Calculated properties

1. a shorted capacitor of polar (Pca21) Hf0.5Zr0.5O2 (001) between W(110) electrodes, 8 cation planes thick, ordered alloy, bcc W strained to fit the film, abrupt single-domain model, polarization counted from cubic fluorite, polarized from bottom to top, with one added O atom between cation planes 5 and 6 from the bottom, one per 79 Å², neutral cell: RPBE on r²SCAN+rVV10 geometries (remark: not checked against measurements; includes a change in the film far from the defect) formation energy of the added O (relative to O2 at 0 K, uncorrected) -0.47 eV